Simulation summary

| Formula | Space group | Case | Method | Remark | Result |
|---|---|---|---|---|---|
| the reaction CH2OH* → CH2* + OH* on Co/Si-terminated CoSi2(110) | - | - | harmonic transition-state theory on rev-vdW-DF2 | this method missed its lab check on barriers | log10(k_f/s⁻¹) at 200 °C 9.2; log10(k_f/s⁻¹) at 300 °C 9.9; log10(k_f/s⁻¹) at 400 °C 10.4; base-10 logarithm of the per-site reverse rate constant in s⁻¹ at 300 °C and unit coverages -3.7 |
| titanium | P63/mmc, no. 194 | Cr dissolved | RPBE on r2SCAN geometries | the same calculation in r2SCAN missed its lab check; this route is in doubt | equilibrium activation enthalpy of interstitial diffusion, with its most stable site as the zero of energy 1.44 eV |